Calculated properties

compound	space group	case	theory	⁶⁹Ga quadrupolar coupling constant CQ [MHz]	spin-up minus spin-down electron count in the atom's Voronoi cell [electrons]
wurtzite GaN	P63mc	Mn on Ga's site next to Si on Ga's site, charge 0, spin 5/2, about Cs symmetry, nucleus: Ga with 4 N at 1.91 to 1.96 Å, 3.2 Å from the atom with the most spin, mean of 2 alike	DD-PBE0 on HSE06 geometries	-10.6	0.010